When interstitial C in monoclinic ZrO2 (space group P21/c) (net spin 1 μB at charge -3 and 0 μB at charge -4, in a metastable form at charge -4) is calculated with HISS (remark: one charge is never the lowest (negative U); the same atoms are lower as another defect), the mass-weighted displacement ΔQ between the charge states (-3/-4) is 5.88 amu^½ Å and the largest displacement of an atom between the charge states (-3/-4) is 0.47 Å.

When an O atom (bonded to 1 H at 0.97 Å and 2 In at 2.09 to 2.18 Å; bonded to the added H; 2.7 Å into the amorphous In2O3 from the interface) at interstitial H (charge +1; 2.1 Å into the amorphous In2O3 from the interface) in a stack of amorphous HfO₂ film on amorphous In₂O₃ is calculated with r2SCAN ΔSCF on HSE06 geometries (remark: atoms' shifts narrowly missed their lab check; one small model of the interface), the core-level O 1s binding-energy shift (relative to the mean line inside the amorphous In2O3 without the defect) is 1.78 eV.

When He migration by the interstitial mechanism in RhSi (space group Pnma) (on the way He takes a site of Si and pushes that atom out, at the highest saddle for diffusion along [010], He next to 4 Si and 5 Rh, host Si displaced off the lattice sites) is calculated with r²SCAN, the vibrational energy ħω of He in the fixed host (lower of two modes across the path) is 68 meV and the vibrational energy ħω of He in the fixed host (higher of two modes across the path) is 82 meV.

We ran PBEsol ΔSCF on HSE06 geometries on an N atom (bonded to 1 H at 1.01 Å and 2 Si at 1.68 to 1.72 Å; 3.2 Å from the defect's centre; 5.0 Å into the amorphous Si3N4 from the other interface) at an N vacancy (charge +1; 4.2 Å into the amorphous Si3N4 from the interface) in a stack of Si(111)–Si₃N₄ interface (remark: atoms' shifts narrowly missed their lab check; one small model of the interface; atoms move off their sites) and found that its core-level N 1s binding-energy shift (relative to the same atom without the defect) is -1.50 eV, its initial-state part of the N 1s shift (relative to the same atom without the defect) is -1.64 eV and its final-state (screening) part of the N 1s shift (relative to the same atom without the defect) is 0.14 eV.

We ran r2SCAN+rVV10 on the etch step F(g) → F (on its neighbour Si), with none of the surface's bonds parted (the first reaction of F• near the Ge-Si back bond of (*Ge)(*Si)GeF2; once the site has reacted with 1 F2) on (100)-(2×1) Si₀.₅Ge₀.₅ with one F on each dimer atom (near the site: one Si atom starts bonded to Si at 2.34, Si at 2.36, Si at 2.38, Ge at 2.40 Å, 1.22 nm² cell) (remark: not checked against measurements; its electronic state is in doubt; one random arrangement of the alloy) and found that its reaction energy (from the separated reactants to the product) is -3.10 eV.

When a CHC adlayer on the Al/Cu-terminated (001) surface of η2-CuAl (axis setting b < c < a) (surface cell area 1.23 nm²) is calculated with rev-vdW-DF2 (remark: not checked against measurements; the surface itself rearranges; at best metastable in rev-vdW-DF2; may be far too high, as forms that rebuild the surface were set aside), the mean formation energy per adsorbate (12.2 per nm², against CH4(g) and H2(g)) is 4.13 eV.

When the reaction O-H* + Y(MeCp)3 → O-Y(MeCp)2* + MeCpH (first ligand exchange) on hydroxylated bixbyite Y₂O₃(111) with 3.1 bridging OH/nm² (1.94 nm² surface cell) is calculated with rev-vdW-DF2//r2SCAN+rVV10 (remark: not checked against measurements), the adsorption energy before reaction (negative if bound) is -1.30 eV, the reaction energy (from the separated reactants to the separated products) is -0.11 eV, the reaction energy (from the separated reactants to the separated products, at the best site found) is -0.87 eV, the reaction energy (from the separated reactants to the adsorbed products, before desorption) is -0.92 eV and the desorption energy of the gaseous product is 0.81 eV.

We ran PBEsol ΔSCF on r2SCAN+rVV10 geometries on a surface Al atom (bonded to F and 3 N; 1.8 Å below the adsorbate-free surface's top heavy atom; Al-F 1.66 Å, Al-N 1.88 to 1.91 Å) beside intact adsorbed Hf(NMe2)4 on partially F-terminated AlN(0001) (three F to every four top Al atoms) (adsorbed at an areal density of 1.00/nm²) (remark: its lab check passed, but had no case like this; the slab has an unscreened polarization field; partly dissociated, with a bond stretched by over 18%; the slab's own field lowers the top's lines by roughly 0.55 eV against the substrate's; a bond of the surface opens) and found that its core-level Al 2p3/2 binding-energy shift (relative to the substrate's own line) is -0.40 eV.

When the reaction Se-Se + HCl → Se-Cl + H-Se of one molecule with one Se-Se bond in amorphous GeSe2 (at one 2.34 Å bond picked for a low transition state and for a low product, with the attacked Se bonded to 1 Se and 1 Ge, and the leaving Se to 1 Se and 1 Ge at an angle of 101° to the bond) is calculated with rev-vdW-DF2 on r2SCAN+rVV10 geometries (remark: barely checked against measurements; a learned potential made the glass; other bonds change too; probably about 0.2 eV too low, to judge by coupled cluster on molecules; the highest of 2 saddles; the attacked bond doesn't fully break; counted from a lower form of the glass), the transition-state energy (relative to the free gas and the empty glass) is 0.85 eV.

We ran HSE06-D3(BJ)//r2SCAN+rVV10 with a ωB97M-V cluster correction on the etch step (*Ge)2(*GeF)GeF + NH3(g) → (*Ge)2(*GeF)Ge(NH2) + HF(g) (NH3 replacing F) on fluorine-passivated Ge(100)-2×1 surface with one fluorine atom on each dimer atom (1.28 nm² surface cell) (remark: not checked against measurements) and found that its adsorption energy before reaction (negative if bound) is -0.75 eV, its reaction energy (from the separated reactants to the separated products) is 0.21 eV, its reaction energy (from the separated reactants to the adsorbed products, before desorption) is -0.41 eV and its desorption energy of the gaseous product is 0.62 eV.

When a pair made of substitutional oxygen on the phosphorus site and substitutional zinc on the gallium site in zinc-blende gallium monophosphide (space group No. 216) (charge -1, spin 1/2, about Cs symmetry, nucleus: P with 4 Ga at 2.36 to 2.37 Å, 6.0 Å from the atom with the most spin, mean of 2 alike) is calculated with PBEsol on HSE06 geometries (remark: this charge is never the stable one), the net spin on the atom (in its Voronoi cell) is 0.019 electrons.

When the aqueous equilibrium [Ce(H2O)8]³⁺ + NO3⁻ ⇌ [Ce(NO3)(H2O)7]²⁺ + H2O (ligand, in any protonation state: nitrate) is calculated with LC-ωPBE-D3(BJ)/SMD//B3LYP-D4 with no outer waters (remark: the same calculation in ωB97M-V/SMD missed its lab check; the method's mean absolute error on like measurements is 10.4 log units), the log10 of the binding constant at 25 °C is 2.2.

We ran ωB97M-V//r2SCAN+rVV10 on the reaction O-SiH2(NEt2)* + OH → O-SiH(NEt2)(OH)* + H (ligand's substitution by a radical; following O-H* + SiH2(NEt2)2 → O-SiH2(NEt2)* + HNEt2; the grafted Si is bonded to one O of the surface) on α-cristobalite SiO2(101) with 4.9 single silanols per nm² (1.63 nm² cell) (remark: not checked against measurements; an electron probably moves on adsorption; the surface has already gained unpaired spins) and found that its adsorption energy before reaction (negative if bound) is -2.15 eV.

We ran DD-PBE0 on HSE06 geometries on substitutional iron on the lanthanum site in A-type lanthanum sesquioxide (charge 0, spin 5/2, about C3v symmetry, nucleus: Fe with 4 O at 1.90 to 1.93 Å, part of the defect and with the most spin) (remark: transition-metal guests' couplings missed their lab check; the orbital term is left out, and may be large) and found that its isotropic ⁵⁷Fe hyperfine coupling a is -15.8 MHz and its axial ⁵⁷Fe hyperfine coupling b (A∥ = a + 2b) is -0.01 MHz.

We ran TASK on r2SCAN geometries on AlAs (space group F-43m) doped with O to 1.4×10²¹ cm⁻³ (6.25% substitution of As) (neutral dopants in a periodic supercell, lattice constants fixed at the undoped r2SCAN values, 3m site symmetry, without SOC) (remark: not checked against measurements) and found that its share of the conduction band edge on O is 0.9 % and its spin splitting of the conduction band edge (minority minus majority) is 0.148 eV.

We ran ωB97M-V/SMD//B3LYP-D4 on the second transition state in the aqueous cleavage of the Zn-O bond of Zn(OH)(H2O)2-OIn(OH)2(H2O) (a cluster model of an oxide of In, Ga, Zn or Sn, such as IGZO or ITO) by HCl (3 further explicit waters, etchant at 1 mol/L, its parts already together, a path on which the metal first binds the new group; at this point: Zn-O forms and Zn-O breaks) and found that its Zn-O Wiberg bond order (bond to the leaving group) is 0.05, its intrinsic atomic orbital charge on the central Zn is 1.52 e, its intrinsic atomic orbital charge on the leaving O is -0.95 e and its Zn-O Wiberg bond order (forming bond) is 0.11.